Computed values

* ordered Hf₀.₅Ti₀.₅O₂ in I4₁md: DFT-PBE (remark: doubtful: it includes the strain energy of another functional's geometry) energy of mixing ΔE_mix (reference states: TiO₂ and HfO₂, both in space group P42/mnm) 16.91 meV/atom
* ordered Hf₀.₇₅Ti₀.₂₅O₂ in Immm: DFT (LDA) (remark: doubtful: it includes the strain energy of another functional's geometry) energy of mixing ΔE_mix (reference states: TiO₂ and HfO₂, both in space group P42/mnm) 19.72 meV/atom